formula, space group, system, theory, remark, result
"Si(100)-(2×1), with one OH and one H on each dimer, and every OH on the same side of the row", -, "reaction O-H* + O-Ta(NMe2)4* → (O)2Ta(NMe2)3* + HNMe2 (later ligand exchange; following O-H* + Ta(NMe2)5 → O-Ta(NMe2)4* + HNMe2; the grafted Ta is bonded to one O of the surface), 1.18 nm² cell", HSE06-D3(BJ)//r2SCAN+rVV10 with a ωB97M-V cluster correction, r2SCAN+rVV10 missed its lab check on barriers; may be largely strain, "activation barrier 0.37 eV; reverse barrier (from the adsorbed products) 0.96 eV; overall barrier (largest rise from any state to a later one, desorption included) 0.47 eV"
AlN, "P63mc, hexagonal", "substitutional O on the N site at a perfect basal ⟨a⟩ screw dislocation, Burgers vector 1/3⟨11-20⟩, line along ⟨11-20⟩, core structure: shuffle set, in the middle of a six-membered ring, one defect per 12.4 Å of line", HSE06 on r2SCAN geometries, the same calculation in r2SCAN missed its lab check in Si, "binding energy to the dislocation (positive if they attract, Fermi level 0.27 eV above the valence band) 0.59 eV; binding energy to the dislocation (positive if they attract, Fermi level 5.28 eV above the valence band) 2.82 eV"